{"compound": "antipolar orthorhombic (Pbca) Hf0.5Zr0.5O2 with Sr on 3.12% of the cation sites and compensating vacancies on 1.56% of the O sites", "system": "clamped to the polar phase's (001) plane at -2% biaxial strain, in its own lowest orientation, one quasi-random Zr16Hf15SrO63 cell", "method": "HSE06 on r²SCAN+rVV10 geometries", "remark": "not checked against measurements", "relative energy with respect to the ferroelectric Pca2_1 film [meV per formula unit]": -45.3}
{"compound": "substrate-free ZrO2 film 6 cation layers thick, cut parallel to the (001) plane of the monoclinic P21/c crystal", "system": "2×1 cell, bare, doped with 2 Gd for Zr and 1 O vacancy per 54 Å² cell, dopants in the second cation layer", "method": "one-shot HSE06 on r²SCAN+rVV10 orbitals and geometries", "remark": "not checked against measurements; includes a lasting rearrangement of the host; the k-mesh can miss a band edge; 4f levels left out", "E_vac − E_VBM at the surface closest to the dopants [eV]": 8.31, "ionisation energy of the far face [eV]": 8.87, "EA (surface nearest the dopants) [eV]": 2.92, "electron affinity (EA) at the face farther from the dopants [eV]": 3.47, "theoretical E_gap (counting any surface states) [eV]": 5.39}
{"compound": "the reaction Cu(CF2C(O)CHC(CF3)O)(hfac)* → Cu(CF2C(O)CHC(CF3)O)* + hfac* on Al/Cu-terminated η2-CuAl(001) (axes b < c < a)", "system": "hfac: hexafluoroacetylacetonate", "method": "harmonic transition-state theory on RPBE//rev-vdW-DF2", "remark": "only an estimate, as no saddle converged; further bonds break past the saddle", "200 °C forward rate constant, log10(k/s⁻¹)": 13.0, "300 °C forward rate constant, log10(k/s⁻¹)": 13.1, "400 °C forward rate constant, log10(k/s⁻¹)": 13.1, "lg(k_rev/s⁻¹) at 300 °C, site-normalised, unit coverages": 8.7}
{"compound": "gaseous LaHCl2", "system": "name: dichlorohydridolanthanum", "method": "binary-encounter-Bethe (BEB) theory on G0W0 levels//ωB97X-D3(BJ)", "remark": "not checked against measurements", "k_iz (Maxwellian, T_e = 2 eV) [m³/s]": 5.1e-16, "k_iz (Maxwellian, T_e = 3 eV) [m³/s]": 4e-15, "k_iz (Maxwellian, T_e = 5 eV) [m³/s]": 2.4e-14, "k_iz (Maxwellian, T_e = 10 eV) [m³/s]": 1.1e-13}